At the r2SCAN+rVV10 level, gibbsite (Al(OH)3) shows a hole mass along the b-axis of 5.7 m0 and a hole mass along the a-axis of 41 m0.

According to r2SCAN+rVV10, CeCl2F2 (#65) has a mh* (∥ c) of 1.1 m0, a hole mass along the a-axis of 2.3 m0 and a hole mass along the b-axis of 3.8 m0.